Calculated properties

With RPBE, we obtain for the (001) surface of Li2MgPd2 in I4/mmm (remark: on (001), next to Li and Pd) a DFT-RPBE H$_{2}$ dissociation barrier starting from the gas-phase molecule of 0.84 eV and a transition-state energy E$_{TS}$ for dissociative adsorption of H$_{2}$ with the RPBE functional of 0.84 eV.
With RPBE, we obtain for a (001) slab of monoclinic Ti$_{2}$CdN in C2/m (remark: on (001), next to Cd) a DFT-RPBE H$_{2}$ dissociation barrier starting from the gas-phase molecule of 1.62 eV, a transition-state energy E$_{TS}$ for dissociative adsorption of H$_{2}$ with the RPBE functional of 1.62 eV and a DFT-RPBE energy of side-by-side H$_{2}$ dissociation products of 0.83 eV.
With RPBE, we obtain for a (201) slab of tetragonal Ni$_{3}$CuZn$_{4}$ in P4/mmm (remark: on (201), nearest to Ni) a DFT-RPBE H$_{2}$ dissociation barrier starting from the gas-phase molecule of 0.19 eV and a DFT-RPBE energy of side-by-side H$_{2}$ dissociation products of -0.72 eV.
Calculations on a (021) slab of monoclinic Rh$_{7}$CuGe$_{8}$ in Pm with RPBE (remark: on the second side of (021), next to Rh) yield a DFT-RPBE H$_{2}$ dissociation barrier starting from the gas-phase molecule of 0.23 eV, a transition-state energy E$_{TS}$ for dissociative adsorption of H$_{2}$ with the RPBE functional of 0.23 eV and a DFT-RPBE energy of side-by-side H$_{2}$ dissociation products of 0.18 eV.
With RPBE, we obtain for a (001) slab of orthorhombic Sr$_{4}$La$_{12}$Ni$_{16}$Sn$_{29}$Sb$_{3}$ in Cmm2 (remark: on the SnSb side of (001), next to Sb, Sn and Sr) a DFT-RPBE H$_{2}$ dissociation barrier starting from the gas-phase molecule of 0.33 eV, a transition-state energy E$_{TS}$ for dissociative adsorption of H$_{2}$ with the RPBE functional of 0.33 eV and a DFT-RPBE energy of side-by-side H$_{2}$ dissociation products of 0.22 eV.
With RPBE, we obtain for a (001) slab of triclinic Ir$_{6}$Pt$_{2}$B$_{8}$IBr$_{2}$ in P$\bar{1}$ (remark: on (001), next to B and I) a DFT-RPBE H$_{2}$ dissociation barrier starting from the gas-phase molecule of 0.64 eV and a transition-state energy E$_{TS}$ for dissociative adsorption of H$_{2}$ with the RPBE functional of 0.64 eV.
Calculations on a (100) slab of tetragonal Na$_{2}$MgGeO$_{4}$ in I$\bar{4}$ with RPBE (remark: on (100), nearest to O) yield a DFT-RPBE H$_{2}$ dissociation barrier starting from the gas-phase molecule of 0.25 eV and a transition-state energy E$_{TS}$ for dissociative adsorption of H$_{2}$ with the RPBE functional of 0.25 eV.
Calculations on a (110) slab of tetragonal TaNb$_{4}$S$_{4}$ in I4/m with RPBE (remark: on (110), next to Nb) yield a DFT-RPBE H$_{2}$ dissociation barrier starting from the gas-phase molecule of 0.28 eV, an activation barrier E$_{a}$ for H$_{2}$(ads) dissociation calculated with the RPBE functional of 0.41 eV, a transition-state energy E$_{TS}$ for dissociative adsorption of H$_{2}$ with the RPBE functional of 0.28 eV and a DFT-RPBE energy of side-by-side H$_{2}$ dissociation products of 0.14 eV.
Calculations on the (111) surface of Pt2CuGa in P4/mmm with RPBE (remark: on (111), nearest to Pt) yield a DFT-RPBE H$_{2}$ dissociation barrier starting from the gas-phase molecule of 0.28 eV, a transition-state energy E$_{TS}$ for dissociative adsorption of H$_{2}$ with the RPBE functional of 0.28 eV and a DFT-RPBE energy of side-by-side H$_{2}$ dissociation products of -0.39 eV.
Calculations on a (114) slab of tetragonal NiCu$_{12}$Ga$_{3}$ in P4/mmm with RPBE (remark: on (114), nearest to Ni) yield a DFT-RPBE H$_{2}$ dissociation barrier starting from the gas-phase molecule of 0.22 eV.
With RPBE, we obtain for a (100) slab of monoclinic rhodium ditelluride in C2/m (remark: on (100), next to Rh and Te) a DFT-RPBE H$_{2}$ dissociation barrier starting from the gas-phase molecule of 0.75 eV, a transition-state energy E$_{TS}$ for dissociative adsorption of H$_{2}$ with the RPBE functional of 0.75 eV and a DFT-RPBE energy of side-by-side H$_{2}$ dissociation products of 0.30 eV.
With RPBE, we obtain for a (0001) slab of rhombohedral Rh$_{4}$Pd$_{2}$Pt in R$\bar{3}$m (remark: on (0001), next to Pd) a DFT-RPBE H$_{2}$ dissociation barrier starting from the gas-phase molecule of 0.28 eV, a transition-state energy E$_{TS}$ for dissociative adsorption of H$_{2}$ with the RPBE functional of 0.28 eV and a DFT-RPBE energy of side-by-side H$_{2}$ dissociation products of -0.37 eV.
Calculations on a (001) slab of orthorhombic Ni$_{6}$SnSb in Pmmn with RPBE (remark: on (001), next to Ni) yield a DFT-RPBE H$_{2}$ dissociation barrier starting from the gas-phase molecule of 0.10 eV, an activation barrier E$_{a}$ for H$_{2}$(ads) dissociation calculated with the RPBE functional of 0.21 eV, a transition-state energy E$_{TS}$ for dissociative adsorption of H$_{2}$ with the RPBE functional of 0.10 eV and a DFT-RPBE energy of side-by-side H$_{2}$ dissociation products of -0.81 eV.
Calculations on a (001) slab of tetragonal NbMoC in P4/nmm with RPBE (remark: on (001), next to C and Nb) yield a DFT-RPBE H$_{2}$ dissociation barrier starting from the gas-phase molecule of 0.46 eV, an activation barrier E$_{a}$ for H$_{2}$(ads) dissociation calculated with the RPBE functional of 0.54 eV, a transition-state energy E$_{TS}$ for dissociative adsorption of H$_{2}$ with the RPBE functional of 0.46 eV and a DFT-RPBE energy of side-by-side H$_{2}$ dissociation products of 0.30 eV.
With RPBE, we obtain for a (101) slab of L10 PdCd (remark: on (101), next to Pd) a DFT-RPBE H$_{2}$ dissociation barrier starting from the gas-phase molecule of 0.65 eV and a transition-state energy E$_{TS}$ for dissociative adsorption of H$_{2}$ with the RPBE functional of 0.65 eV.
Calculations on a (0001) slab of trigonal Zn$_{8}$Ti$_{12}$N$_{9}$ in P$\bar{3}$ with RPBE (remark: on (0001), next to Zn) yield a DFT-RPBE H$_{2}$ dissociation barrier starting from the gas-phase molecule of 1.68 eV, a transition-state energy E$_{TS}$ for dissociative adsorption of H$_{2}$ with the RPBE functional of 1.68 eV and a DFT-RPBE energy of side-by-side H$_{2}$ dissociation products of 0.67 eV.